Relaxed structures from a DFT study of the aqueous equilibrium [Cd(H3SiO4)(H2O)5]⁺ + H3SiO4⁻ ⇌ [Cd(H3SiO4)2(H2O)4] + H2O; ligand, in any protonation state: silicate

They can include metastable forms and fragments. Learned potentials proposed many of the starting structures.

A dissolved species (1 Cd, 14 H, 12 O and 2 Si atoms, singlet), relaxed in B3LYP-D4 in a continuum of water:
29
pbc="F F F"
Cd -0.471 0.08 -1.16
O 2.764 2.133 1.824
Si 1.704 0.954 1.367
O 0.509 1.392 0.417
O 2.553 -0.232 0.531
O 1.221 0.356 2.823
O -1.781 1.636 1.869
Si -2.286 0.104 1.513
O -2.36 -0.203 -0.049
O -3.72 0.022 2.328
O -1.216 -0.958 2.25
O 0.346 -1.95 0.102
O -1.144 -1.313 -2.957
O -1.016 1.921 -2.55
O 1.715 -0.058 -2.104
H 3.23 2.613 1.124
H 3.388 -0.553 0.904
H 0.363 -0.125 2.794
H -0.928 1.798 1.39
H -4.195 -0.821 2.309
H -0.762 -1.546 1.612
H 0.352 -2.773 -0.411
H 1.284 -1.717 0.255
H -1.625 -2.095 -2.64
H -0.378 -1.668 -3.437
H -1.401 1.631 -3.394
H -0.226 2.427 -2.799
H 2.251 -0.187 -1.288
H 1.832 -0.87 -2.621

A dissolved species (1 Cd, 14 H, 12 O and 2 Si atoms, singlet), relaxed in B3LYP-D4 in a continuum of water:
29
pbc="F F F"
Cd 1.149 -0.425 -0.334
O 1.418 0.448 1.686
Si 0.612 1.675 2.261
O 0.896 2.993 1.277
O -1.018 1.325 2.233
O 0.903 2.105 3.826
O -1.39 0.034 -0.084
Si -2.306 -1.315 -0.294
O -1.69 -2.601 0.453
O -2.255 -1.432 -1.945
O -3.836 -1.144 0.262
O 1.241 1.81 -1.183
O 0.394 -0.819 -2.599
O 3.406 -0.571 -1.077
O 0.797 -2.536 0.213
H 3.656 -1.483 -1.297
H 1.098 2.403 -0.408
H 1.065 -3.1 -0.528
H 0.847 -1.598 -2.958
H -4.402 -0.466 -0.138
H 1.79 2.426 4.049
H 0.454 3.833 1.468
H -2.625 -2.227 -2.359
H -1.656 1.99 2.532
H -0.629 -2.651 0.369
H 0.494 1.976 -1.778
H -0.553 -1.078 -2.541
H 3.54 -0.07 -1.898
H -1.4 0.498 0.793

A dissolved species (1 Cd, 12 H, 11 O and 2 Si atoms, singlet), relaxed in B3LYP-D4 in a continuum of water:
26
pbc="F F F"
Cd 0.098 -0.021 0.175
O 1.253 3.171 3.554
Si 1.103 2.732 1.965
O 0.142 1.508 1.688
O 0.555 4.102 1.222
O 2.622 2.341 1.388
O -2.258 -1.45 -2.367
Si -2.519 -1.876 -0.774
O -1.997 -0.721 0.163
O -4.125 -2.166 -0.535
O -1.648 -3.267 -0.473
O -0.136 0.3 -2.162
O 2.416 0.245 -0.292
O 0.723 -2.275 0.519
H 1.634 2.521 4.162
H 0.995 4.94 1.429
H 3.335 2.994 1.446
H -2.371 -2.107 -3.07
H -4.562 -2.845 -1.071
H -1.752 -4.04 -1.048
H 0.652 0.017 -2.65
H -0.858 -0.314 -2.436
H 2.663 1.042 0.24
H 2.555 0.495 -1.219
H 1.501 -2.512 -0.009
H -0.021 -2.813 0.158

A dissolved species (1 Cd, 14 H, 12 O and 2 Si atoms, singlet), relaxed in B3LYP-D4 in a continuum of water:
29
pbc="F F F"
Cd -0.378 -0.066 -1.107
O 2.642 -0.196 0.582
Si 1.691 0.891 1.442
O 0.526 1.326 0.452
O 1.158 0.191 2.83
O 2.674 2.09 2.006
O -1.832 1.705 1.655
Si -2.375 0.161 1.476
O -2.251 -0.437 0.007
O -3.928 0.24 2.042
O -1.443 -0.713 2.571
O 0.679 -2.057 -0.144
O -0.989 -1.414 -2.964
O -1.121 1.786 -2.408
O 1.806 0.135 -2.111
H 3.486 -0.477 0.968
H 0.241 -0.174 2.796
H 3.191 2.586 1.354
H -0.924 1.774 1.248
H -4.523 -0.487 1.809
H -1.426 -1.674 2.449
H 0.877 -2.695 -0.847
H 1.547 -1.686 0.121
H -1.29 -2.291 -2.673
H -0.232 -1.591 -3.547
H -1.782 1.518 -3.067
H -0.395 2.17 -2.927
H 2.004 -0.617 -2.691
H 2.368 0.004 -1.318

A dissolved species with 12 outer waters (1 Cd, 38 H, 24 O and 2 Si atoms, singlet), relaxed in B3LYP-D4 in a continuum of water:
65
pbc="F F F"
Cd 0.506 0.363 -0.981
O 2.712 3.466 1.995
Si 1.947 2.049 1.682
O 0.904 2.084 0.476
O 3.106 0.907 1.272
O 1.244 1.616 3.109
O -1.702 2.443 1.046
Si -1.96 0.833 1.251
O -1.467 -0.064 0.008
O -3.578 0.652 1.514
O -1.148 0.424 2.641
O 1.552 -1.24 0.532
O 0.354 -1.241 -2.671
O -0.04 1.879 -2.733
O 2.807 0.695 -1.609
H 3.13 3.892 1.204
H 3.893 0.835 1.832
H 0.329 1.243 3.004
H -0.74 2.575 0.837
H -4.027 -0.087 1.026
H -0.814 -0.512 2.688
H 1.915 -2.035 0.071
H 2.31 -0.714 0.862
H 0.014 -2.097 -2.313
H 1.286 -1.432 -2.92
H -1.028 2.009 -2.792
H 0.218 1.485 -3.581
H 3.237 0.741 -0.733
H 3.083 -0.163 -2.007
O -2.709 2.144 -2.763
H -3.09 2.359 -3.628
H -2.969 1.206 -2.584
O -0.421 -3.608 -1.535
H -0.86 -4.298 -2.054
H -1.047 -3.361 -0.801
O 2.214 -3.489 -0.861
H 2.588 -4.274 -0.432
H 1.278 -3.71 -1.091
O 1.11 4.063 -1.296
H 0.843 3.558 -2.086
H 1.006 3.376 -0.58
O 3.085 -1.77 -2.783
H 2.955 -2.508 -2.141
H 3.68 -2.1 -3.473
O -0.085 -2.061 2.555
H -0.8 -2.515 2.064
H 0.55 -1.804 1.842
O -4.622 -1.425 0.091
H -4.258 -1.165 -0.789
H -5.583 -1.474 -0.022
O -1.915 -2.654 0.479
H -1.716 -1.692 0.288
H -2.886 -2.695 0.448
O 1.921 -0.842 4.376
H 1.236 -1.39 3.954
H 1.787 0.042 3.973
O 3.629 4.539 -0.356
H 4.287 3.968 -0.78
H 2.79 4.388 -0.861
O -3.119 -0.451 -1.999
H -2.714 -1.084 -2.611
H -2.443 -0.313 -1.266
O -4.286 0.153 4.169
H -4.03 0.336 3.237
H -3.447 -0.054 4.609

A dissolved species with 12 outer waters (1 Cd, 40 H, 25 O and 2 Si atoms, singlet), relaxed in B3LYP-D4 in a continuum of water:
68
pbc="F F F"
Cd -0.075 -0.314 -0.375
O 3.004 2.109 2.288
Si 2.021 0.792 2.104
O 0.804 1.069 1.123
O 2.915 -0.465 1.472
O 1.541 0.387 3.632
O -1.425 1.73 2.377
Si -2.004 0.19 2.329
O -2.003 -0.412 0.84
O -3.51 0.2 3.013
O -1.066 -0.7 3.368
O 0.958 -2.311 0.717
O -0.799 -1.935 -1.828
O -0.251 1.603 -1.724
O 2.281 -0.475 -1.226
H 2.934 2.74 1.518
H 3.804 -0.677 1.867
H 0.654 -0.039 3.659
H -0.544 1.725 1.904
H -4.227 0.607 2.505
H -1.006 -1.663 3.164
H 0.4 -2.719 1.419
H 1.731 -1.904 1.162
H -1.527 -1.726 -2.466
H -0.073 -2.402 -2.28
H -0.838 1.64 -2.523
H 0.659 1.819 -2.035
H 2.722 -0.527 -0.347
H 2.313 -1.383 -1.599
O -3.781 0.43 -0.978
H -3.118 0.153 -0.287
H -3.568 -0.12 -1.76
O 1.732 -3.117 -1.806
H 1.49 -3.098 -0.851
H 2.285 -3.902 -1.932
O -2.488 -2.934 0.26
H -1.824 -2.972 -0.456
H -2.424 -1.968 0.527
O -4.539 -3.126 -1.575
H -3.871 -3.115 -0.845
H -4.606 -4.055 -1.843
O 5.533 1.723 3.267
H 4.645 1.955 2.898
H 6.167 2.235 2.743
O -0.212 3.914 -0.097
H -0.486 4.658 -0.653
H -0.339 3.118 -0.661
O -3.106 -1.362 -3.065
H -3.326 -1.288 -4.005
H -3.685 -2.076 -2.692
O -0.911 -3.291 2.46
H -1.571 -3.367 1.726
H -0.917 -4.134 2.937
O 5.325 -0.918 2.585
H 5.996 -1.163 1.93
H 5.535 0.017 2.837
O 2.444 2.04 -2.147
H 2.883 2.181 -2.999
H 2.56 1.082 -1.93
O -1.953 1.867 -3.813
H -1.62 2.534 -4.433
H -2.632 2.338 -3.266
O 2.598 3.7 0.125
H 2.704 3.131 -0.669
H 1.627 3.867 0.137
O -3.653 2.921 -1.966
H -3.734 2.027 -1.531
H -4.555 3.159 -2.229
